DFT results

G0W0 from HSE06 with spin-orbit coupling run on Ga2SnTe (I-42d) finished: E_inv (G0W0, negative for inverted bands) = 0.64 eV, energy margin of the topological classification (G0W0) = 0.64 eV
G0W0 from HSE06 with spin-orbit coupling run on In2SnTe (#122) finished: E_inv (G0W0, negative for inverted bands) = 0.17 eV, energy margin of the topological classification (G0W0) = 0.17 eV
G0W0 from HSE06 with spin-orbit coupling run on rock-salt ZrC (Fm-3m) finished: E_inv (G0W0, negative for inverted bands) = -1.71 eV, energy margin of the topological classification (G0W0) = 0.15 eV
G0W0 from HSE06 with spin-orbit coupling run on GeSc4Te4 (#12) finished: E_inv (G0W0, negative for inverted bands) = 0.66 eV, energy margin of the topological classification (G0W0) = 0.66 eV